DFT results

| crystal | space group | case | method | remark | result | measured |
|---|---|---|---|---|---|---|
| dolomite CaMgC₂O₆ | R3̄, #148 | -0.8% uniaxial strain along [11-20] | DD-r2SCANH | - | calculated Eg (direct) 10.29 eV | - |
| ordered Ba₀.₅Sr₀.₅MgZnN₂ | Amm2, #38 | - | HSE | doubtful | calculated Eg (direct) 0.426 eV | - |
| ordered CsCaP₀.₅As₀.₅ | P4mm, #99 | - | AM05 | - | calculated Eg (direct) 1.877 eV | - |
| BaAl2Sn2O8 | P-3 | - | HSEsol | - | calculated Eg (direct) 4.507 eV | - |
| carbon tetraiodide | I4̄2m, #121 | - | HSE06+D3 | - | calculated Eg (direct) 2.167 eV; hole conductivity effective mass (directional harmonic mean) 1.314 mₑ; 50th-percentile optical transition energy 8.041 eV | - |
| silver indium selenide | P4₂/m, #84 | +1% uniaxial strain along [100], other dimensions held | HSE | - | calculated Eg (direct) 3.561 eV; hole conductivity effective mass (directional harmonic mean) 1.150 mₑ; total energy per atom referenced to zero strain 0.062 meV/atom; uniaxial normal stress (compression negative) 0.076 GPa | unstrained AgInSe2 (chalcopyrite, I-42d): band gap = 1.24 eV (300 K) |
| C8H10N14O4 | P-1 | +1% biaxial strain in the (001) plane | PBEsol0 | - | calculated Eg (direct) 4.126 eV | - |
| CaSbO₃ | C2/m, #12 | - | mTASK | - | calculated Eg (direct) 2.620 eV | - |